{"compound": "UAuCu4", "space_group": "F-43m", "system": "neutral uranium-on-gold antisite defect (U_Au), periodic cell with 24 atoms", "method": "r²SCAN", "remark": "not the ground state; doubtful: the cells may be in different spin or electronic states, so their differences needn't come from the stated change", "density of states within about 0.4 eV of the Fermi level [states/eV per atom]": 0.734, "spin polarisation near the Fermi level [%]": 26.97, "net spin moment of the cell [μB]": 8.757, "largest spin moment on one atom [μB]": 1.944}
{"compound": "Hf4Ti2CN5", "space_group": "P1", "system": "neutral hafnium vacancy (V_Hf) (site 2 of 4), periodic cell with 24 atoms", "method": "GGA-PBEsol", "density of states within about 0.4 eV of the Fermi level [states/eV per atom]": 0.273}
{"compound": "TiAuIn2", "space_group": "P4/mmm", "system": "neutral indium-on-gold antisite defect (In_Au), periodic cell with 32 atoms", "method": "r2SCAN+SOC", "density of states within about 0.4 eV of the Fermi level [states/eV per atom]": 0.475}
{"compound": "Pd9Al2Bi", "space_group": "P4/mmm", "method": "vdW-DF3-opt1", "density of states within about 0.4 eV of the Fermi level [states/eV per atom]": 0.574}
{"compound": "IrCoPbO6", "space_group": "P312", "system": "neutral interstitial cobalt (Co_i), periodic cell with 27 atoms", "method": "HSE", "remark": "doubtful: the cells may be in different spin or electronic states, so their differences needn't come from the stated change", "density of states within about 0.4 eV of the Fermi level [states/eV per atom]": 0.085}
{"compound": "NiAgIn4", "space_group": "P4/mmm", "system": "neutral indium vacancy (V_In), periodic cell with 24 atoms", "method": "r2SCAN+rVV10", "density of states within about 0.4 eV of the Fermi level [states/eV per atom]": 0.401}
{"compound": "Zr4GaC2P", "space_group": "P-6m2", "system": "zinc atom occupying a gallium lattice site (Zn_Ga), 1/4 substitution", "method": "GGA-PBEsol", "density of states within about 0.4 eV of the Fermi level [states/eV per atom]": 0.487}
{"compound": "Au13Cu2", "space_group": "P-1", "system": "indium atom occupying a gold lattice site (In_Au) (site 6 of 7), 1/26 substitution", "method": "GGA-PBEsol", "density of states within about 0.4 eV of the Fermi level [states/eV per atom]": 0.282}
{"compound": "BaCaAg2Zn2", "space_group": "C2/m", "system": "Sr substituting for Ca, 1 in 4", "method": "vdW-DF-C09", "density of states within about 0.4 eV of the Fermi level [states/eV per atom]": 0.647}
{"compound": "IrCoNi2Al4", "space_group": "I4mm", "method": "mBEEF", "density of states within about 0.4 eV of the Fermi level [states/eV per atom]": 0.477}
{"compound": "B2 CoAl", "system": "zirconium atom occupying an aluminum lattice site (Zr_Al), 1/16 substitution", "method": "r2SCAN+SOC", "density of states within about 0.4 eV of the Fermi level [states/eV per atom]": 0.513}
{"compound": "Hf2ZrFe9", "space_group": "R-3m", "system": "neutral hafnium vacancy (V_Hf), periodic cell with 36 atoms", "method": "r²SCAN", "density of states within about 0.4 eV of the Fermi level [states/eV per atom]": 0.623, "spin polarisation near the Fermi level [%]": -20.12, "net spin moment of the cell [μB]": 53.41, "largest spin moment on one atom [μB]": 2.446}
{"compound": "Ca3AuIn3Ge2", "space_group": "P31m", "system": "neutral boron in an interstitial position (B_i), periodic cell with 27 atoms", "method": "GGA-PBEsol", "density of states within about 0.4 eV of the Fermi level [states/eV per atom]": 0.324}
{"compound": "TaWSe3Te", "space_group": "P3m1", "method": "rev-vdW-DF2", "density of states within about 0.4 eV of the Fermi level [states/eV per atom]": 0.422}
{"compound": "Au3Ag7In2", "space_group": "P2/m", "method": "DFT-LDA", "density of states within about 0.4 eV of the Fermi level [states/eV per atom]": 0.319}
{"compound": "RhPdIn2", "space_group": "P4/mmm", "system": "cadmium atom occupying an indium lattice site (Cd_In), 1/16 substitution", "method": "GGA-PBEsol", "density of states within about 0.4 eV of the Fermi level [states/eV per atom]": 0.416}
{"compound": "V8SeS3", "space_group": "I4mm", "method": "rev-vdW-DF2", "density of states within about 0.4 eV of the Fermi level [states/eV per atom]": 0.774, "energy of mixing from V2Se and V2S in the P4/nmm structure [meV/atom]": 0.258}
{"compound": "CoNi2Sn4", "space_group": "R-3m", "system": "zinc atom occupying a nickel lattice site (Zn_Ni), 1/8 substitution", "method": "DFT-LDA", "density of states within about 0.4 eV of the Fermi level [states/eV per atom]": 0.552}
{"compound": "WC-type ZrTe", "system": "hafnium atom occupying a zirconium lattice site (Hf_Zr), 1/18 substitution", "method": "HSE", "density of states within about 0.4 eV of the Fermi level [states/eV per atom]": 0.143}
{"compound": "CeRh2Si2", "space_group": "I4/mmm", "system": "Ir substituting for Rh, 1 in 10", "method": "r²SCAN", "density of states within about 0.4 eV of the Fermi level [states/eV per atom]": 0.939, "spin polarisation near the Fermi level [%]": 44.45, "net spin moment of the cell [μB]": 3.407, "largest spin moment on one atom [μB]": 0.655}
{"compound": "La2Pd4InGe3", "space_group": "P-4m2", "method": "r2SCAN+SOC", "density of states within about 0.4 eV of the Fermi level [states/eV per atom]": 0.548}
{"compound": "LiFePb2O6", "space_group": "R3", "system": "neutral O vacancy (next to 1 Fe and 1 Li), 40-atom cell", "method": "BEEF-vdW", "density of states within about 0.4 eV of the Fermi level [states/eV per atom]": 0.299, "spin polarisation near the Fermi level [%]": -53.49, "net spin moment of the cell [μB]": 8.098, "largest spin moment on one atom [μB]": 2.696}
{"compound": "TiNbAl2", "space_group": "P4/mmm", "system": "neutral Ti-on-Al antisite, 32-atom cell", "method": "MS0", "density of states within about 0.4 eV of the Fermi level [states/eV per atom]": 0.623}
{"compound": "ZrPd6Ga", "space_group": "P4/mmm", "system": "Cu substituting for Pd (next to 2 Ga, 8 Pd and 2 Zr), 1 in 24", "method": "GGA-PBEsol", "remark": "doubtful", "density of states within about 0.4 eV of the Fermi level [states/eV per atom]": 0.377}
{"compound": "Pd3Cd4", "space_group": "Immm", "method": "r²SCAN", "density of states within about 0.4 eV of the Fermi level [states/eV per atom]": 0.303}
{"compound": "Zr3AlN", "space_group": "Cmcm", "system": "Sc substituting for Zr (15-fold site), 1 in 18", "method": "GGA-PBEsol", "density of states within about 0.4 eV of the Fermi level [states/eV per atom]": 0.626}
{"compound": "PdNi6", "space_group": "I4/mmm", "method": "GGA-PBEsol", "density of states within about 0.4 eV of the Fermi level [states/eV per atom]": 1.505, "spin polarisation near the Fermi level [%]": -63.60, "largest spin moment on one atom [μB]": 0.689}
{"compound": "La6GeTe5", "space_group": "C2/m", "method": "HSE03", "density of states within about 0.4 eV of the Fermi level [states/eV per atom]": 0.458}
{"compound": "V-phase Sc2AlSi2", "method": "HSE", "density of states within about 0.4 eV of the Fermi level [states/eV per atom]": 0.285}
{"compound": "W2TiMoTe8", "space_group": "P3m1", "system": "neutral tungsten vacancy (V_W) (site 2 of 2), periodic cell with 36 atoms", "method": "HSE", "density of states within about 0.4 eV of the Fermi level [states/eV per atom]": 0.333}
{"compound": "TiAl3", "space_group": "I4/mmm", "system": "Hg substituting for Al (site 1 of 5), 4.17% Hg", "method": "OFR2", "density of states within about 0.4 eV of the Fermi level [states/eV per atom]": 0.416}
{"compound": "YIr2", "space_group": "P63/mmc", "system": "Ta substituting for Y, 25% Ta", "method": "r2SCAN+SOC", "density of states within about 0.4 eV of the Fermi level [states/eV per atom]": 0.684}